Calculated properties

α-Al$_{2}$O$_{3}$ (0001) (hydroxylated, bridging OH: 15.3 nm⁻²), C atom (in C13H17HfO; bonded to 3 H and C; C-C 1.50 Å) of the adsorbed product of the step O-H* + Hf(MeCp)2Me(OMe) → O-Hf(MeCp)2(OMe)* + CH4, θ = 0.73 nm⁻² | r²SCAN+rVV10 (remark: the product may have lower forms) | bond distance R(C–H) 1.09 Å | z − z(top heavy atom of the adsorbate-free surface) 3.3 Å
reduced-density amorphous InGaZnO$_{4}$ (ρ = 5.24 g cm⁻³), O atom (bonded to 2 In and 1 Zn; 3.10 Å from the defect) at interstitial H (charge +1; as a hydroxyl; nearest metals Zn at 2.6 Å, Zn at 2.6 Å, In at 2.8 Å, In at 2.9 Å and Ga at 3.2 Å) | r2SCAN meta-GGA (remark: such values missed their lab check; a learned potential made the glass) | ¹⁷O QCC (C_Q) 5.51 MHz | quadrupolar asymmetry parameter η$_{Q}$ 0.74
CH$_{3}$CH(CH$_{3}$)CH$_{3}$_ads → CH$_{3}$C(CH$_{3}$)CH$_{3}$_ads + H_ads step on the Ru/Si-terminated surface of CsCl-type RuSi(110) | harmonic transition-state theory on RPBE//rev-vdW-DF2 (remark: the reactant is unbound in this method, so this means little) | log10 k$_{f}$(200 °C) in s⁻¹ -4.3 | log10 k$_{f}$(300 °C) in s⁻¹ -1.4 | log10 k$_{f}$(400 °C) in s⁻¹ 0.6
zinc-blende silicon carbide, Ir atom occupying a Si lattice site (Ir$_{\mathrm{Si}}$) | DD-RSH-CAM (remark: spin-orbit coupling matters here, and is left out; less sure for a partly filled d or f shell; a charge may not be stable) | (−/0) acceptor level above the valence band 2.39 eV | (−/0) acceptor level below the conduction band 0.05 eV
cubic Ir$_{2}$P (diiridium phosphide) (space group Fm-3m, #225) | RPBE (remark: the lattice has imaginary phonons at 295 K in one or more functionals) | lattice constant a 5.6095 Å [experiment: a = 5.54 Å (cubic)]
low quartz (silicon dioxide), As–Al defect pair (As$_{\mathrm{Si}}$–Al$_{\mathrm{Si}}$), charge +1, spin 1/2, about C1 symmetry, nucleus: O with 2 Si at 1.60 to 1.63 Å, 2.62 Å from the atom with the most spin | DD-PBE0 on HSE06 geometries (remark: HSE06, which gave the structure, may spread the hole too far) | ¹⁷O isotropic hyperfine coupling constant -1.70 MHz | electron–nuclear dipolar coupling constant T for ¹⁷O (A∥ = A$_{iso}$ + 2T) -3.06 MHz | ¹⁷O quadrupole coupling constant -5.35 MHz | spin density integrated over the atom's Voronoi cell 0.014 electrons
dissociation of adsorbed CH$_{2}$CNHCH$_{2}$ into adsorbed CH$_{2}$CNHCH and H on the Co/Si-terminated CoSi(100) surface | rev-vdW-DF2 (remark: this method missed its lab check) | activation energy from the adsorbed reactant 0.38 eV
rutile TiO$_{2}$ with 2 Al_Ti and 1 V_O per 8-f.u. cell, (101) epilayer, -2% biaxial strain, most stable atomic arrangement identified, sp. gr. P1 | DFT (PBEsol) (remark: not checked against measurements) | strain-induced energy change ΔE from the zero-stress state 25.1 meV per formula unit | in-plane stress (σ$_{xx}$ + σ$_{yy}$)/2 (tensile positive) -6.8 GPa
zinc-blende AlN with charge-compensating vacancies on 4.17% of the cation sublattice and 4.17% of the N sublattice, Al$_{46}$N$_{46}$ cell at its equilibrium lattice parameters | r²SCAN+rVV10 | a 4.382 Å
aniline adsorbed on hydroxylated monoclinic HfO2(001), with 7.6 bridging OH per nm², coverage 0.95 per nm², intact | HSE06-D3//r²SCAN+rVV10 (remark: not checked against measurements) | adsorption energy, negative when adsorption is favourable -1.35 eV
a-InZnO (In:Zn = 1:3), O atom (bonded to 1 In and 2 Zn; 2.94 Å from the defect) at an O vacancy holding one H (charge -1; as H on metal; the missing O was bonded to 1 In and 3 Zn; nearest metals Zn at 1.5 Å, Zn at 1.7 Å, Zn at 1.8 Å, Zn at 2.6 Å and Zn at 2.9 Å) | r2SCAN meta-GGA (remark: such values missed their lab check; a learned potential made the glass; metals trap two of the electrons, and in HSE06 such forms are almost never as stable as charge +1) | ¹⁷O QCC (C_Q) 5.16 MHz | quadrupolar asymmetry parameter η$_{Q}$ 0.66
non-crystalline Si$_{3}$N$_{4}$, one Kr atom, at the migration bottleneck of one model cell, inside a ring containing 5 Si and 5 N, centre 1.85 Å from the nearest atom of the guest-free glass, minimum guest–host distance 2.23 Å (Kr–Si) | r²SCAN on r²SCAN+rVV10 geometries (remark: not checked against measurements; a learned potential made the glass; bonds of the glass change; a lower path may be missing) | E$_{a}$ for permeation (highest transition state on the easiest route through the glass vs. the free gas) 10.97 eV | activation energy for diffusion, from the most stable site to the top of the easiest path through the glass 6.98 eV